DFT results

When a vacancy–Mn defect pair (V(Ga)–Mn(Ga)) in gallium nitride (charge -3, spin 2, about Cs symmetry, nucleus: Ga with 4 N at 1.85 to 1.99 Å, 3.11 Å from the atom with the most spin, mean of 2 alike) is calculated with r2SCAN on HSE06 geometries (remark: may be spin-contaminated), the CQ(⁶⁹Ga) is -31.7 MHz and the spin density integrated over the atom's Voronoi cell is 0.009 electrons.
We ran DD-PBE0 on HSE06 geometries on a N–Fe defect pair (N(O)–Fe(Ga)) in β-gallium(III) oxide in C2/m (charge +1, spin 5/2, on the Ga site with 6 O at a mean 2.00 Å and the O site with 3 Ga at a mean 1.87 Å, about Cs symmetry, nucleus: Ga with 3 O at 1.83 to 1.86 Å and 1 N at 1.96 Å, 3.39 Å from the atom with the most spin, mean of 2 alike) and found that its CQ(⁶⁹Ga) is -21.2 MHz and its spin density integrated over the atom's Voronoi cell is 0.004 electrons.